Calculated properties

According to PET-OMAD-S (machine-learned potential), GeSiO₄ [P3̄m1] (at 2 GPa) has a cell volume per atom of 18.6 Å^3/atom.
According to EAM (force field), CuPt [Pm3̄m] has a cell volume per atom of 12.5 Å^3/atom.